formula & symmetry & case & theory & formation enthalpy [eV/atom] & experimental value \\
\hline
AgI$_{2}$Br & Cmcm & - & vdW-DF3-opt2 & -0.07 & - \\
CaZnNCl & P-3m1 & - & HSE06 & -1.11 & - \\
TlNbWO6 & Ima2 & - & r²SCAN & -2.37 & - \\
ThMn$_{2}$Al$_{5}$ & Immm & - & r²SCAN & -0.27 & - \\
Nb$_{2}$Pd$_{2}$Ga & I4/mmm & - & r²SCAN & -0.41 & - \\
InC$_{2}$N$_{3}$ & P-1 & - & optB86b-vdW & 0.28 & - \\
Hf$_{3}$TiO$_{8}$ & I-42m & - & r²SCAN & -3.65 & - \\
Na$_{4}$TeO$_{5}$ & P-1 & - & r²SCAN & -1.70 & - \\
2H-WTe$_{2}$ & P6$_{3}$/mmc & - & r2SCAN+rVV10 & -0.08 & WTe2 (Pmn21): formation enthalpy -38 kJ/mol, or -0.131 eV/atom (single crystal, 298.15 K, fluorine combustion calorimetry) \\
RbSrBiO$_{3}$ & P-3 & - & r²SCAN & -1.96 & - \\
KTaCl$_{6}$ & R-3 & - & r2SCAN+rVV10 & -1.84 & - \\
αII-VO(PO$_{4}$) & - & - & r²SCAN & -2.43 & VO(PO4) (phase not stated): formation enthalpy -1658.5 kJ/mol (298 K) \\
CsInH$_{4}$ & R3m & - & r²SCAN & -0.13 & - \\
Sc2AsTe & P63/mmc & - & r²SCAN & -1.55 & - \\
CdTiGeO5 & Cc & - & r²SCAN & -2.26 & - \\
tetragonal BiOCl & - & - & optB86b-vdW & -1.46 & formation enthalpy -366.9 kJ/mol (298.15 K) \\
NaMg$_{4}$AlP$_{4}$ & C2/m & - & r²SCAN & -0.74 & - \\
NaScTi$_{2}$O$_{6}$ & Pmn2$_{1}$ & - & HSE06 & -3.12 & - \\
CsNbN$_{2}$ & Ima2 & spin-paired calculation & r²SCAN & -1.01 & - \\
MoGa$_{2}$ & I4/mmm & - & r²SCAN & 0.09 & - \\
LuAu$_{2}$ & I4/mmm & - & r²SCAN & -0.92 & - \\
CsSb & P2$_{1}$2$_{1}$2$_{1}$ & - & r2SCAN+rVV10 & -0.62 & - \\
PbGa$_{2}$GeS$_{6}$ & P1 & - & r2SCAN+rVV10 & -0.67 & - \\
KRhGe & P4/nmm & - & optB88-vdW & -0.46 & - \\
AgCdVO4 & Cmcm & - & r²SCAN & -1.66 & - \\
InHSe$_{2}$ & Cmc2$_{1}$ & - & vdW-DF-cx & -0.28 & - \\
Th$_{2}$Hg & I4/mcm & - & r²SCAN & -0.20 & - \\
Sn2TeS & Pmn21 & - & PBE & -0.33 & - \\
Li$_{3}$AgCr$_{2}$O$_{8}$ & P-4 & spin-paired calculation & r²SCAN & -1.85 & - \\
chalcopyrite CuAlSe2 & I-42d & - & r²SCAN & -0.75 & - \\
Sr$_{5}$Au$_{4}$ & P2$_{1}$/c & - & PBEsol & -0.67 & - \\
NaGe3P3 & Pmc21 & - & r²SCAN & -0.22 & - \\